NaTbO2 (I4_1/amd, #141) (biaxial ε_∥ = +1%, (001) plane) was studied in LDA (VWN), where its magnetic moment per atom equals 1.5 μ_B/atom.
Within GAM, Ti3Ir2CuGaAl2 (Amm2, #38) is found to have a density of states within about 0.2 eV of the Fermi energy of 0.504 states/eV per atom.
Within r2SCAN, CdMg2S2O (Cm, #8) is found to have a V/N of 19 Å^3/atom.
Within PBEsol, CdY3N (Pm-3m, #221) is found to have a bulk modulus B_0 of 88 GPa.
monoclinic yttrium oxide (C2/m, #12) was studied in EV93, where its average ε_∞ equals 4.214 and its n_∞ (orientational average) equals 2.053. In the lab, it shows a refractive index of 1.97 (B-type, at 589 nm, only one index listed). In the lab, Y2O3 (Ia-3) shows an electronic permittivity of 3.64.
KTlGeCl6 (F-43m, #216) was studied in LDA+SOC, where its bulk modulus B_0 equals 26 GPa.
Al4NPSbAs (I-4, #82) was studied in MN15-L, where its m_e* equals 0.29 m0.
Co3NiMn4 (Im-3m, #229) was studied in PET-OMat-S (machine-learned potential), where its formation energy per atom equals -0.1 eV atom⁻¹.
Within r2SCAN+rVV10, Sc3CoAl3Ge2 (P-62m, #189) (biaxial ε_∥ = +1%, (10-10) plane) is found to have a V/N of 17 Å^3/atom.
Within PET-OMAD-S (machine-learned potential), antiperovskite Sr3PbO (Pm-3m, #221) (biaxial ε_∥ = +2%, (110) plane) (remark: without LO-TO splitting) is found to have a highest Γ-point phonon frequency of 237 cm^-1.
ScCo2Sn (Fm-3m) (at 5 GPa) was studied in PET-OMat-S (machine-learned potential) (remark: without LO-TO splitting), where its highest Γ-point phonon frequency equals 273 cm^-1.
Ar (Pm-3n) (at 3 GPa) was studied in vdW-DF2 (remark: doubtful: the pseudopotential, basis or grid may have caused an error; without LO-TO splitting), where its highest Γ-point phonon frequency equals 210 cm^-1.
Within r2SCAN-L, CaAgCuSi2 (I-4m2, #119) (at 1.5 gigapascals) is found to have a computed band gap of 0.0 eV.
Within r2SCAN, CaHgI2 (R-3m, #166) (biaxial ε_∥ = +3%, (11-20) plane) is found to have a computed band gap of 3.7 eV.
Within r2SCAN, CdHg2MgS4 (Cm, #8) is found to have a m_e* of 0.14 m0.
AgAlSiSe4 (I-4, #82) (ε_[001] = -2%, uniaxial) was studied in HISS, where its computed band gap equals 3.3 eV.
Within LDA, ZrVZn (P4/nmm, #129) (at 2.5 gigapascals) is found to have a V/N of 16 Å^3/atom.
Within HSE06, V3MoSi2Ge2 (Pmm2, #25) is found to have a computed band gap of 0.0 eV.
GaAl3As2PSb (Pm, #6) was studied in PET-OMat-S (machine-learned potential), where its formation energy per atom equals -0.4 eV atom⁻¹.
Within HSE06, Pb2Zn2SSe3 (R3m, #160) is found to have a computed direct band gap of 1.733 eV.
CoNiGeSi (Pmc2_1, #26) was studied in r2SCAN, where its density of states within about 0.2 eV of the Fermi energy equals 0.301 states/eV per atom.
InGa2BN4 (R3m) was studied in HSE06, where its computed band gap equals 2.1 eV.
Within optB88-vdW, Cd2Sn2S3Se (R3m, #160) is found to have a bulk modulus B_0 of 58 GPa.
In2TaAlB8 (P6/mmm, #191) was studied in r2SCAN+SOC, where its formation energy per atom equals 0.0 eV atom⁻¹.
Within r2SCAN, CaMg2AsBi (P3m1, #156) is found to have a frequency of the lowest Γ-point optical mode (negative values denote imaginary frequencies) of 83.95 cm^-1, an average κ_L at room temperature of 3.489 W m⁻¹ K⁻¹, a κ_L (⊥ c, 300 K) of 3.591 W m⁻¹ K⁻¹, a lattice contribution to the c-axis thermal conductivity at room temperature of 3.285 W m⁻¹ K⁻¹ and an average κ_L at room temperature (isotopically pure) of 3.509 W m⁻¹ K⁻¹.
CuAu-ordered copper indium diselenide (biaxial ε_∥ = +1.5%, (001) plane) was studied in AK13, where its computed band gap equals 0.4 eV. In the lab, unstrained CuInSe2 (phase not stated) shows a band gap of 1.05 eV (77 K, luminescence).
Within r2SCAN+rVV10, SnZn4Se4Te (R3m, #160) is found to have a computed direct band gap of 1.215 eV.
NiTa7 (P4/mmm, #123) was studied in PBEsol+DMFT, where its largest long-lived d-shell local moment in the paramagnetic state equals 0.049 μB, its largest instantaneous d-electron local moment equals 1.079 μB and its quasiparticle mass enhancement 1/Z equals 1.032.
Within WC, La3ZnIn2 (P4/mmm, #123) (biaxial ε_∥ = +2.25%, (001) plane) is found to have a V/N of 29 Å^3/atom.
Within LDA, Hf2SnPtS8 (C2/m, #12) is found to have a computed direct band gap of 0.707 eV.
Within PBEsol, MgCd7SSe7 (P3m1, #156) (biaxially strained by -1.5% in the (0001) plane, cell otherwise fixed) is found to have a frequency of the lowest Γ-point optical mode (negative values denote imaginary frequencies) of 16.16 cm^-1.
Within rev-vdW-DF2, HfTi2In (Pmmm, #47) is found to have a formation energy per atom of -0.1 eV atom⁻¹.